First-principles data

## Nb₅Si₃ in I4/mcm
r2SCAN results
lattice parameter a: 6.586 Å
lattice parameter c: 11.88 Å
observed: a = 10.02, c = 5.069 Å (β, W5Si3 type (D8m))

## ordered Ga₀.₂₅Al₀.₇₅As₀.₇₅Sb₀.₂₅ in Amm2, In_Ga, In doping level: 25%
HSE06 results
lattice parameter a: 4.126 Å
lattice constant b: 8.251 Å
lattice parameter c: 11.66 Å
mean distance between the dopant and its 4 nearest neighbours: 2.654 Å
ΔV/V (per-atom volumes): 1.229 %